Y$_3$CuO (space group No. 63), (100) slab, 5.3 Å film by r2SCAN meta-GGA → density of states within about 0.4 eV of the Fermi energy 0.945 states/eV per atom
Ta2Se (space group P4/nmm), Pt substituting for Ta (13-fold site), 1 in 16 by rVV10 → density of states within about 0.4 eV of the Fermi energy 0.539 states/eV per atom
Fe$_2$NiAs (space group No. 82) by DFT (PBEsol) → density of states within about 0.4 eV of the Fermi energy 0.843 states/eV per atom, spin polarization around the Fermi energy -31.86 %, G$_{Hill}$ 63.14 GPa, Young's modulus (Voigt–Reuss–Hill average) 169.6 GPa, elastic stiffness coefficient c$_{11}$ 247.3 GPa, elastic stiffness coefficient c$_{12}$ 157.4 GPa
Mg$_5$CdLa$_8$Ge$_2$ (space group No. 139) by DFT (PBEsol) → density of states within about 0.4 eV of the Fermi energy 0.949 states/eV per atom, ΔE$_{mix}$ vs. P4/mmm Mg$_3$La$_4$Ge and P4/mmm Cd$_3$La$_4$Ge -0.039 meV/atom